First-principles data

## CuAu-type GaInP2
r2SCAN+rVV10 results
ρ: 4.51 g/cc
E_hull (compound itself excluded from the hull): 28 meV atom⁻¹
E_coh per atom: 3.60 eV per atom

## potassium lithium vanadium oxide K2LiVO4 [C2/m]
r2SCAN results
remark: with a line 98% as strong at 845 cm⁻¹
frequency of the most intense Raman mode in the 700–1400 cm⁻¹ range: 882 cm⁻¹

## SSiTe [P-1], temperature: 300
r2SCAN+rVV10 results
phonon thermal conductivity κph in the direction where it is highest, from the Boltzmann equation with r2SCAN at room temperature: 7.55 W m⁻¹ K⁻¹
isotopically pure average lattice thermal conductivity at room temperature (r2SCAN, BTE): 3.29 W m⁻¹ K⁻¹
fractional four-phonon contribution to the inverse lifetime of heat-carrying phonons at room temperature from Boltzmann transport theory at the r2SCAN level: 22.4 %
phonon mean free path at 50% cumulative lattice thermal conductivity at room temperature (BTE, r2SCAN): 16.8 nm
κL along a at room temperature (BTE, r2SCAN): 2.55 W m⁻¹ K⁻¹
component of the lattice thermal conductivity tensor along b at room temperature (DFT-r2SCAN, BTE): 7.55 W m⁻¹ K⁻¹

## calcium rhodium arsenide CaRhAs2 [Cmcm], (001) surface plane
r2SCAN+rVV10 results
surface energy per unit area: 0.8 J/m²

## scandium hafnium nitride ScHf6N8 [Fm-3m]
r2SCAN with the coupling to phonons results
electronic specific heat coefficient γ calculated with r2SCAN: 6.55 mJ/(mol K²)

## zirconium chloride ZrCl [R-3m], (0001) surface plane
r2SCAN+D4 results
workfunction: 3.8 eV

## barium niobium oxide Ba5Nb3O13 [P6_3/m]
PBEsol results
remark: without LO-TO splitting
top zone-centre optical mode: 827 cm⁻¹

## CuCd2(PO4)2 [P-1]
r2SCAN+U results
shear elastic modulus: 30 GPa
Young modulus: 79 GPa

## WSe2 [R3m]
PBEsol, with HSE06's band energies results
hole transport lifetime τtr: 160 fs
hole mobility μh along the tetragonal, trigonal or hexagonal c axis: 230 cm² V⁻¹ s⁻¹
μp along the axis of maximum hole mobility, from full matrix elements: 500 cm² V⁻¹ s⁻¹
magnitude of the Seebeck coefficient at a hole concentration of 10¹⁸ cm⁻³ in that model: 410 uV/K
hole DOS effective mass from the HSE06 band structure: 0.69 m_e
ab-plane electron mobility μe for tetragonal, trigonal or hexagonal symmetry: 1300 cm² V⁻¹ s⁻¹

## lanthanum scandium telluride LaSc3Te6 [P2_1/m]
Boltzmann equation in r2SCAN+rVV10 results
off-diagonal share of the phonon thermal conductivity at room temperature (r2SCAN including dispersion interactions): 10.17 %
lattice thermal conductivity anisotropy ratio κ_max/κ_min at room temperature (BTE, r2SCAN): 2.25
smallest eigenvalue of the κL tensor at room temperature (r2SCAN-BTE): 1.20 W m⁻¹ K⁻¹
average frequency-normalised phonon broadening at room temperature from r2SCAN including dispersion interactions: 1.8 %
average κL at room temperature (BTE, r2SCAN): 1.87 W m⁻¹ K⁻¹

## sodium zinc arsenide NaZn4As3 [R-3m], (10-14) surface plane
r2SCAN+rVV10 results
ionisation energy: 4.0 eV

## GeLa4P2 [I-42d]
r2SCAN results
average interband ε2 from 800 to 2500 nm: 16.4
average C_abs/V of a small sphere in water (λ = 700–1350 nm): 6.6 μm² per μm³
average C_abs/V of a small sphere in water (λ = 400–700 nm): 14.2 μm² per μm³